Computed values

PBEsol on rescaled r2SCAN geometries gives the V_Ti–He complex in Ti2N (space group P42/mnm) (He coordinated by 3 N) (remark: not checked against measurements) a binding energy of interstitial He to the vacancy (positive if they attract, without zero-point energy) of 1.73 eV and a binding energy of interstitial He to the vacancy (positive if they attract, with zero-point energy from r2SCAN) of 1.70 eV.
RPBE on rescaled r2SCAN geometries gives the V_Ta–He complex in TaN (space group P-62m) (lowest-energy Ta site, He coordinated by 6 N and 2 Ta) (remark: not checked against measurements) a binding energy of interstitial He to the vacancy (positive if they attract, without zero-point energy) of 3.89 eV and a binding energy of interstitial He to the vacancy (positive if they attract, with zero-point energy from r2SCAN) of 3.89 eV.